With RPBE, we obtain for BaPbTiSnO₆ [#131] (-0.8% uniaxial deformation along [001]) (remark: doubtful) a directionally averaged hole effective mass (harmonic mean) of 1.706 m_0.

With r²SCAN, we obtain for CdSnGe2O7 [C2] a directionally averaged hole effective mass (harmonic mean) of 2.331 m_0.

Calculations on HfZr₃Se₈ [#115] with GGA-PBEsol yield a directionally averaged hole effective mass (harmonic mean) of 0.252 m_0.

Calculations on Li₈PtO₆ [#148] (under 2.5 GPa) with LAK yield a directionally averaged hole effective mass (harmonic mean) of 2.617 m_0.

Calculations on YScInN₃ [#156] (applied [11-20]–[1-100] shear of +3%) with vdW-DF2 (remark: doubtful) yield a directionally averaged hole effective mass (harmonic mean) of 0.497 m_0.

With GGA-PBE, we obtain for PbGeSTe [R3m] a directionally averaged hole effective mass (harmonic mean) of 0.120 m_0.

Calculations on TiSiO4 [Pmn21] (on the lattice of SnSiO4) with SCAN yield a directionally averaged hole effective mass (harmonic mean) of 1.635 m_0.

Calculations on alpha-cristobalite silica [#92] (+2.4% uniaxial deformation along [100]) with PBEsol+D3(BJ) yield a directionally averaged hole effective mass (harmonic mean) of 1.682 m_0.

With rev-vdW-DF2, we obtain for MgSnO₂ [#99] (lattice fixed to that of CdSnO₂) a directionally averaged hole effective mass (harmonic mean) of 1.164 m_0.

Calculations on Hf₃ZrO₈ [#115] (+1.6% biaxial strain parallel to (100), zero out-of-plane strain) with GGA-PBEsol yield a directionally averaged hole effective mass (harmonic mean) of 1.190 m_0, an energy relative to the unstrained structure of 6.782 meV atom⁻¹ and an average of the two in-plane principal stresses (tension taken as positive) of 6.243 GPa.

With GGA-PBE, we obtain for NaBiO2 [R-3m] a directionally averaged hole effective mass (harmonic mean) of 2.570 m_0.

Calculations on BaFe₂TiO₆ [#146] with GGA-PBEsol (remark: doubtful) yield a directionally averaged hole effective mass (harmonic mean) of 1.879 m_0.

With LDA, we obtain for CdSnCl₄ [#12] a directionally averaged hole effective mass (harmonic mean) of 1.619 m_0.

Calculations on Li₂TaNbO₆ [#146] (-2% uniaxial deformation along [0001]) with GGA-PBEsol yield a directionally averaged hole effective mass (harmonic mean) of 2.442 m_0, an energy relative to the unstrained structure of 2.910 meV atom⁻¹ and a uniaxial stress σ (positive in tension) of -4.244 GPa.

Calculations on MgGeNP [#156] with optB88-vdW yield a directionally averaged hole effective mass (harmonic mean) of 0.336 m_0.

Calculations on tetragonal BaTiO3 [P4mm] (+1.5% biaxial strain in the (100) plane) with LDA (remark: doubtful) yield a directionally averaged hole effective mass (harmonic mean) of 1.129 m_0.

Calculations on BaSrZr₂O₆ [#38] (+3.6% biaxial strain parallel to (001), zero out-of-plane strain) with r²SCAN (remark: doubtful) yield a directionally averaged hole effective mass (harmonic mean) of 1.546 m_0.

With r2SCAN+D3(BJ), we obtain for BiBr (bismuth monobromide) [#12] (lattice fixed to that of BiI) a directionally averaged hole effective mass (harmonic mean) of 0.835 m_0.

With GGA-PBE, we obtain for GeSi5 [Pmma] (-0.8% uniaxial strain along [010]) a directionally averaged hole effective mass (harmonic mean) of 0.200 m_0, an energy relative to the unstrained structure of 0.636 meV atom⁻¹ and a uniaxial stress σ (positive in tension) of -1.239 GPa.

With LDA, we obtain for SrCaO₂ [#166] (+1.2% uniaxial deformation along [0001]) (remark: doubtful: the differences between the cells may be largely numerical noise or rounding) a directionally averaged hole effective mass (harmonic mean) of 0.813 m_0.

Calculations on BaZnAsF [#129] (lattice fixed to that of BaZnPF) with PBE+D3 yield a directionally averaged hole effective mass (harmonic mean) of 0.383 m_0.

Calculations on ZrSn3S8 [R-3m] with PW91 yield a directionally averaged hole effective mass (harmonic mean) of 0.984 m_0.

Calculations on layered alpha-lithium aluminum oxide ((0001) plane strained biaxially by +0.75%) with PBE+D4 yield a directionally averaged hole effective mass (harmonic mean) of 1.750 m_0, an energy relative to the unstrained structure of 1.368 meV atom⁻¹ and an average of the two in-plane principal stresses (tension taken as positive) of 3.574 GPa.

With r²SCAN, we obtain for BaCaSn₂O₆ [#123] (lattice fixed to that of BaPbSn₂O₆) (remark: doubtful) a directionally averaged hole effective mass (harmonic mean) of 1.731 m_0.

With PW91, we obtain for Pb2HfTiO6 [Amm2] (remark: doubtful) a directionally averaged hole effective mass (harmonic mean) of 0.579 m_0.

With r2SCAN+rVV10, we obtain for B₃N₂P [#187] (remark: doubtful: the gap is so narrow that the bands may be inverted) a directionally averaged hole effective mass (harmonic mean) of 0.072 m_0.

With rVV10, we obtain for Ge2SSe [Pmn21] a directionally averaged hole effective mass (harmonic mean) of 0.367 m_0, a G_VRH of 16.49 GPa, a VRH-averaged elastic modulus E of 41.52 GPa and a Poisson's ratio (Voigt–Reuss–Hill average) of 0.259.

Calculations on Al₂Te₃ (aluminum telluride) [#146] (applied [1-100]–[0001] shear of +4.5%) with LDA yield a directionally averaged hole effective mass (harmonic mean) of 0.430 m_0, an energy relative to the unstrained structure of 2.568 meV atom⁻¹ and a shear component of the stress tensor of 0.599 GPa.

Calculations on a 2D sheet of GeS (germanium monosulfide) with rVV10 (remark: doubtful: it relaxed to a cell whose proportions differ from the given one's by over 8%) yield a directionally averaged hole effective mass (harmonic mean) of 0.366 m_0.

With GGA-PBE, we obtain for Ca₃ZnF₈ [#65] ((100) plane strained biaxially by -1.2%) (remark: doubtful) a directionally averaged hole effective mass (harmonic mean) of 3.857 m_0.

Calculations on In₃Al₃PAs₅ [#8] (-1.5% uniaxial deformation along [001]) with GGA-PBEsol yield a directionally averaged hole effective mass (harmonic mean) of 0.139 m_0, an energy relative to the unstrained structure of 1.619 meV atom⁻¹ and a uniaxial stress σ (positive in tension) of -1.387 GPa.

With r²SCAN, we obtain for a 2D sheet of Al₄TeSe₂S a directionally averaged hole effective mass (harmonic mean) of 0.260 m_0.